First-principles data

compound; space group; system; functional; remark; result
Fr₃Cu₂AgSb₂; C2/m, monoclinic; -; N12; -; K_0 15 GPa
W₂TiVO₈(100); Imm2, orthorhombic; slab thickness = 10.1 Å; DFT-HSE06; doubtful; VBM depth below vacuum 4.26 eV
Sc₂Se; P6₃/mmc, hexagonal; Ta incorporated on the Sc sublattice (Ta_Sc), substituted fraction x = 1/16; DFT-r2SCAN; -; "lattice constant a 3.560 Å; lattice parameter c 12.22 Å; mean dopant-site bond length (CN = 3) 2.721 Å; relative change in volume per atom -2.279 %"
La₄Sn₃PbO₄; I4mm, tetragonal; -; HISS; -; calculated band gap E_g 0.00 eV
NbWMo₃(100); I4mm, tetragonal; slab thickness = 7.9 Å; r2SCAN+SOC; -; N(E) within ~0.2 eV of E_F 0.911 states/eV per atom
Ba₂YS₃(010); C2/m, monoclinic; slab thickness = 18.9 Å; DFT-HSE06; -; N(E) within ~0.2 eV of E_F 0.283 states/eV per atom
CrGaF4; C2/c; Si substituting for Ga, 1 in 6; PBEsol+DMFT; -; "maximum long-time d-shell magnetic moment in the paramagnetic phase 3.928 μB; maximum equal-time d-shell moment 3.960 μB"
CoPt₃Ni₂Cu₂Al₈; I4mm, tetragonal; -; DFT-PBEsol; -; average volume per atom 13.0 A^3/atom
LaIrPdGa₂(100); P4/nmm, tetragonal; slab thickness = 4.3 Å; PET-OMAD-S (machine-learned potential); -; surface energy per unit area 1.05 J/m2
Fe₅Pt₄Pd; C2/m, monoclinic; neutral Pd-on-Pt antisite defect (Pd_Pt) (next to 8 Fe and 4 Pt), 30 atoms per supercell, pure elements as reference; DFT-PBEsol; -; formation energy E_f 0.31 eV
Ta₂InSe₂S₂(100); Imm2, orthorhombic; slab thickness = 6.8 Å; DFT-HSE06; doubtful: the gap is so narrow that the bands may be crossed or inverted; calculated band gap E_g 0.04 eV
Cu₂GeS₃; Imm2, orthorhombic; Zn incorporated on the Ge sublattice (Zn_Ge), substituted fraction x = 1/5; DFT-PBEsol; -; N(E) within ~0.4 eV of E_F 0.302 states/eV per atom
Pb₂Cl₅F; I4mm, tetragonal; -; MGGAC; -; electron effective mass m* 0.43 m0
FeCoGa(100); I4mm, tetragonal; slab thickness = 7.1 Å; DFT-PBEsol; -; "N(E) within ~0.2 eV of E_F 0.969 states/eV per atom; spin polarization ratio near the Fermi energy -57.56 %; largest atomic spin magnetic moment 2.696 μB"
Ni3Ti-type TiPt₃; -; -; DFT-PBEsol; -; formation energy from the elements -0.89 eV atom⁻¹
PbBiO2Cl; Cmcm; (110) surface, 20.4 Å film; HSEsol; -; VBM depth below vacuum 6.04 eV